DFT results

P4mm BaTiO3(001) slab between two RuO2-terminated SrRuO3(001) electrodes held at the same potential, 17 cation planes thick, ending in BaO, cubic perovskite SrRuO3 strained to fit the film, abrupt single-domain model, with Sr in place of all the outermost cations at its top interface, polarized away from the top interface | LDA on r2SCAN+rVV10 geometries (remark: the same calculation in HSE06 missed its lab check; sensitive to spin; a band edge may be pinned at the Fermi level) | φBn at the interface where P points from the electrode into the film 0.80 eV | electron barrier Φe at the interface with positive bound polarization charge 0.08 eV | EF − EV at the interface that the polarisation points away from 0.95 eV | EF − EV at the interface that the polarisation points towards 1.68 eV
ferroelectric Pca2_1 Hf0.5Zr0.5O2(001) film sandwiched between Mo(110) electrodes under short-circuit conditions, single-domain ordered alloy film of 8 cation planes, atomically sharp contacts to bcc molybdenum strained to match it, P with respect to cubic fluorite, 1/2 additional fluorine per outermost cation at the upper contact, polarized toward that contact | HSE06 band edges on the r2SCAN+rVV10 line-up (remark: this method missed its lab check) | φBn at the interface where P points from the electrode into the film 2.08 eV | electron barrier Φe at the interface with positive bound polarization charge 2.17 eV | EF − EV at the interface that the polarisation points away from 3.67 eV | EF − EV at the interface that the polarisation points towards 3.58 eV
a shorted capacitor of wurtzite AlN (0001) between Mo(110) electrodes, 8 cation planes thick, bcc Mo strained to fit the film, abrupt single-domain model | PBEsol with a finer k-mesh on r2SCAN+rVV10 geometries (remark: the same calculation in HSE06 missed its lab check) | φBn at the interface where P points from the electrode into the film 1.91 eV | electron barrier Φe at the interface with positive bound polarization charge 2.46 eV | EF − EV at the interface that the polarisation points away from 2.33 eV | EF − EV at the interface that the polarisation points towards 1.77 eV
a shorted capacitor of polar (Pca21) Hf0.5Zr0.5O2 (111) between Ru(0001) electrodes, 6 cation planes thick, ordered alloy, hcp Ru strained to fit the film, abrupt single-domain model, polarization counted from cubic fluorite, with 1/2 O added and 1/2 H added for each outermost cation at its top interface, polarized toward the top interface | r2SCAN+rVV10 (remark: the same calculation in HSE06 missed its lab check; the film became distorted at an interface) | φBn at the interface where P points from the electrode into the film 1.99 eV | electron barrier Φe at the interface with positive bound polarization charge 2.63 eV | EF − EV at the interface that the polarisation points away from 2.66 eV | EF − EV at the interface that the polarisation points towards 2.02 eV